DFT results

We ran DD-PBE0 on Hg2Zn5S7 [I-4m2] ((001) plane strained biaxially by -3%) and found that its theoretical smallest direct gap is 1.703 eV.